{"formula": "Mo₃Si", "sg": "Pm3̄n", "case": "Ge solute, rich limits set by the pure elements or spontaneous vacancies, ignoring other compounds", "xc": "r2SCAN", "remark": "this method missed its lab check; this route is in doubt", "equilibrium activation energy of diffusion by Mo vacancies, from its most stable site (Mo-rich) [eV]": 6.68, "equilibrium activation energy of diffusion by Mo vacancies, from its most stable site (Si-rich) [eV]": 4.47}
{"formula": "MoP", "sg": "P6̄m2", "case": "Au solute, rich limits set by the pure elements or spontaneous vacancies, ignoring other compounds", "xc": "RPBE on r2SCAN geometries", "remark": "the same calculation in r2SCAN missed its lab check; this route is in doubt", "equilibrium activation energy of diffusion by Mo vacancies, from its most stable site (Mo-rich) [eV]": 6.85, "equilibrium activation energy of diffusion by Mo vacancies, from its most stable site (P-rich) [eV]": 4.21}
{"formula": "Mo₃Al", "sg": "Pm3̄n", "case": "Ge solute, rich limits set by the pure elements or spontaneous vacancies, ignoring other compounds", "xc": "r2SCAN", "remark": "this method missed its lab check; this route is in doubt", "equilibrium activation energy of diffusion by Mo vacancies, from its most stable site (Mo-rich) [eV]": 7.43, "equilibrium activation energy of diffusion by Mo vacancies, from its most stable site (Al-rich) [eV]": 5.72}
{"formula": "MoN", "sg": "Pnma", "case": "dissolved K, rich limits set by the pure elements or spontaneous vacancies, ignoring other compounds", "xc": "PBEsol on r2SCAN geometries", "remark": "the same calculation in r2SCAN missed its lab check; the perfect host can distort, which makes this less sure; this route is in doubt", "equilibrium activation energy of diffusion by Mo vacancies, from its most stable site (Mo-rich) [eV]": 3.59, "equilibrium activation energy of diffusion by Mo vacancies, from its most stable site (N-rich) [eV]": 2.52}
{"formula": "MoC", "sg": "P6̄m2", "case": "Mg solute, rich limits set by the pure elements or spontaneous vacancies, ignoring other compounds", "xc": "optB86b-vdW on r2SCAN geometries", "remark": "the same calculation in r2SCAN missed its lab check", "equilibrium activation energy of diffusion by Mo vacancies, from its most stable site (Mo-rich) [eV]": 8.48, "equilibrium activation energy of diffusion by Mo vacancies, from its most stable site (C-rich) [eV]": 8.03}